Simulation summary

intermetallic LiZn (space group Pm-3m), (110) surface, 6.4 Å film / SevenNet-l3i5 (machine-learned potential) / surface energy 0.5 J/m²
CsCl-type ScRu, (110) surface, 13.4 Å film / LDA (VWN) (remark: doubtful: it includes the strain energy of another functional's geometry) / surface energy 2.2 J/m²